Calculated properties

Calculations on LiV2O4 [P21/m] (-3% uniaxial strain along [001]) with DFT (PBE) yield a DOS near E$_{F}$ (about ±0.4 eV) of 0.513 states/eV per atom, a spin polarization ratio near the Fermi energy of 92.20 % and a maximum local spin moment of 1.118 Bohr magnetons.
With SevenNet-l3i5+D3(BJ) (machine-learned potential), we obtain for ZrGeSi$_{2}$O$_{8}$ [C2] a Hill shear modulus of 17.04 GPa, a VRH Young's modulus of 32.38 GPa, a Poisson's ratio from the Hill-averaged bulk and shear moduli of -0.050, a polycrystalline longitudinal sound velocity of 3.284 km/s, a S-wave velocity of the polycrystalline material of 2.377 km/s and a Debye characteristic temperature from elastic data of 303.6 K.
With hybrid DFT (HSE06), we obtain for rhombohedral BaTiO$_{3}$ (+1% biaxial strain in the (0001) plane) a computed E$_{g}$ (direct) of 4.579 eV. In the lab, unstrained BaTiO3 (tetragonal, P4mm) shows a smallest direct gap of 3.13 eV (single crystal, 298 K, from k^2 extrapolation, optical absorption edge).
With DFT (PBE), we obtain for CsRbMnH$_{6}$ [F$\bar{4}$3m] a maximum local spin moment of 3.009 Bohr magnetons.
Calculations on W$_{7}$Nb [P$\bar{4}$m2] (+1.6% uniaxial strain along [100]) with LAK yield an E(ε) − E(0) of 5.982 meV per atom and a uniaxial tensile stress (negative in compression) of 7.310 GPa.
With DFT (PBEsol), we obtain for SiGeSeS$_{3}$ [P1] (remark: doubtful) a reciprocal of the direction-averaged inverse hole effective mass of 1.153 mₑ.
With mBJ, we obtain for MgCdPb$_{2}$O$_{4}$ [Pm] (+5.4% shear strain between [001] and [010]) a computed energy band gap of 2.85 eV.
With LDA (VWN), we obtain for WMo [Cmmm] (-1.6% uniaxial strain along [001]) a DOS near E$_{F}$ (about ±0.2 eV) of 0.558 states/eV per atom and an avg. Fermi velocity v$_{F}$ of 7.583 10⁵ m/s.